First-principles data

compound; symmetry; method; calculated density [g/cc]; decomposition energy ΔE_d (compound minus competing phases) [meV atom⁻¹]; energy of cohesion [eV atom⁻¹]
PbPtBr₆; I4̄; r²SCAN+rVV10; 6.12; 57; 2.84